Calculated properties

## hydroxylated m-HfO2(-111) with terminal and bridging OH coverages of 2.3 and 2.3 nm⁻², Hf atom (bonded to 12 C) of intact adsorbed HfCp2Me2, surface coverage 0.76 nm⁻²
r2SCAN+rVV10 results
shortest bond length Hf-C: 2.26 Å
longest bond length Hf-C: 2.54 Å
height above the adsorbate-free surface's top heavy atom: 2.8 Å